Computed values

DFT-r2SCAN gives H5 Ni1 Ta4 (Imm2, #44) a density of 13.62 g/cm³, an energy above competing phases of 112 meV/atom, a cohesive energy of 4.91 eV/atom and a states at Fermi level of 0.30 per eV per atom.
DFT-r2SCAN gives As3 Ba1 Be4 (P4/mmm, #123) a formation energy of -0.39 eV per atom.
DFT-r2SCAN predicts that Cs1 Pb1 Pd3 Se2 (R-3m, #166) has a spin polarisation of the current, negative for the minority spin of 39 %, a lowest plasma frequency of any direction of 0.35 eV, a highest plasma frequency of any direction of 1.77 eV, a resistivity times mean free path of 88.5 10⁻¹⁶ Ω m², a resistivity times mean free path, along the best axis of 60.9 10⁻¹⁶ Ω m² and a resistivity times mean free path, along the worst axis of 954.1 10⁻¹⁶ Ω m².
DFT-HSE06 gives Th2PON (P3m1) a calculated band gap of 1.98 eV.